Within rev-vdW-DF2, Ru(acac)2(CO)2 adsorbed on Ru(10-11) (acac: acetylacetonate) is found to have a longest Ru-O bond length within the adsorbate of 2.15 Å, a longest C-O bond length within the adsorbate of 1.40 Å and a longest Ru-C bond length within the adsorbate of 2.22 Å.